Simulation summary

Calculations on the band of the O-H stretch of OH bonded to Sn (3 modes per cell) at the reacting site before the step Sn-O-H* + HfCl4 → Sn-O-HfCl3* + HCl (earlier: SnCl4 binds at O-H and loses Cl as HCl, then H2O replaces the grafted group's Cl with OH, releasing HCl (three times)) on alpha-cristobalite SiO2 (101) surface carrying 4.9 × 10¹⁴ single silanols/cm² (1.6 nm² surface cell) with r2SCAN+rVV10 yield a mean length of the stretching bonds of 0.964 Å and a Cartesian force constant between the bond's two atoms (along the bond) of 49.3 eV/Å².